Simulation summary

The band of the bend of OH bonded to Si (mixed with the Si-O stretch of OH bonded to Si; motion of the slab's own bonds; the higher in wavenumber of 2 such; 2 modes per cell) at the reacting site after the step Y-O-H* + HfCl4 → Y-O-HfCl3* + HCl (earlier: YCp3 binds at O-H and loses Cp as CpH, then H2O replaces the grafted group's Cp with OH, releasing CpH (twice)) on α-cristobalite SiO2(101) with 4.9 single silanols per nm² (1.6 nm² cell) was studied in r2SCAN+rVV10 (remark: not checked against measurements; one OH had gained or lost an atom beforehand, which the equation doesn't show; the product may have lower forms), where its I_IR per cell (E ⊥ surface) equals 53 km/mol.
The band of the O-H stretch of OH bonded to two Al (one mode per cell) at the reacting site after the step O-H* + Ru(EtCp)2 → O-Ru(EtCp)* + EtCpH on hydroxylated α-Al2O3(0001) with a bridging OH density of 15.3 nm⁻² (slab model with a cell area of 1.4 nm²) was studied in rev-vdW-DF2 (remark: not checked against measurements; the product may have lower forms), where its I_IR per cell (E ⊥ surface) equals 5.2 km/mol.
Within rev-vdW-DF2, the band of the bend of GeH bonded to three Si (2 modes per cell) at the reacting site before the step Cl* + H* → HCl(g) (at two top atoms that face each other across a trough (Ge-Cl and Ge-H)) on otherwise H-terminated Si(110) (slab model with a cell area of 1.3 nm²) (remark: not checked against measurements) is found to have an I_IR per cell (E ⊥ surface) of 1.2 km/mol.
Within rev-vdW-DF2, the band of the antisymmetric deformation of CH3 bonded to Si (6 modes per cell) at the reacting site after the step O-H* + SiMe3(NMe2) → O-SiMe3* + HNMe2 on hydroxyl-terminated bixbyite Y2O3(111) with 3.1 bridging OH groups per square nanometer (slab model with a cell area of 1.9 nm²) (remark: not checked against measurements; the product may have lower forms) is found to have an I_IR per cell (E ⊥ surface) of 7.4 km/mol.
Within r2SCAN+rVV10, the band of the skeletal bend at C bonded to three C and Ru (mixed with the skeletal bend at CH bonded to two C and Ru; the 3rd highest in wavenumber of 4 such; 2 modes per cell) at the reacting site after the step Ru(EtCp)2 → C14H17Ru* + H* (Ru(EtCp)2 dissociates at a C-H bond of an ethyl's CH3) on Ir(111)-(2×2)-O (fcc hollow, 1/4 ML) (slab model with a cell area of 1.0 nm²) (remark: not checked against measurements; the product may have lower forms) is found to have an I_IR per cell (E ⊥ surface) of 1.7 km/mol.
Within DFT-PBEsol, the band of the umbrella of CH3 bonded to Al (2 modes per cell) at the reacting site before the step O-H* + O-AlMe2* → (O)2AlMe* + CH4 (earlier: AlMe3 monomer binds at O-H and loses Me as CH4) on amorphous InGaZnO4 with 6.9 OH per nm² (1.2 nm² cell) (remark: not checked against measurements; one small patch, and a learned potential made the glass) is found to have an I_IR per cell (E ⊥ surface) of 8.5 km/mol.
The band of the bend of NH bonded to two Si (mixed with the antisymmetric Si-N stretch of NH bonded to two Si; the lower in wavenumber of 2 such; one mode per cell) at the reacting site after the step Ru(dmbd)(CO)3 → Ru(dmbd)(CO)2* + CO (dmbd = 2,3-dimethylbutadiene) on β-Si3N4(0001) surface terminated with 6.0 NH2 and 6.0 NH per nm² (slab model with a cell area of 1.5 nm²) was studied in DFT-PBEsol (remark: not checked against measurements; the product may have lower forms), where its I_IR per cell (E ⊥ surface) equals 10 km/mol.
Within r2SCAN+rVV10, the band of the bend of GeH bonded to Ge and two Si (the higher in wavenumber of 2 such; one mode per cell) at the reacting site after the step O-H* + MoO2Cl2 → O-MoO2Cl* + HCl on Si0.5Ge0.5(100), with OH on each dimer's Si and H on its Ge, on alternate sides of the row (1.2 nm² cell) (remark: not checked against measurements; one random arrangement of the alloy; the product may have lower forms) is found to have an I_IR per cell (E ⊥ surface) of 0.6 km/mol.
The band of the O-H stretch of OH bonded to Hf (one mode per cell) at the reacting site before the step O-H* + TiCl4 → O-TiCl3* + HCl on HfO2(-111) (monoclinic, hydroxylated, terminal OH 2.3/nm², bridging OH 2.3/nm²) (slab model with a cell area of 1.3 nm²) was studied in DFT-PBEsol (remark: not checked against measurements; rough, from few k-points), where its infrared intensity per cell, sum of the two in-plane polarizations equals 10 km/mol.